compound, system, method, on-site force constant of Ru (in any direction) [eV/Å²]
zinc blende GeSi, "substitutional Ru on the Ge site (RuGe), ordered model, neutral", r2SCAN, 17.7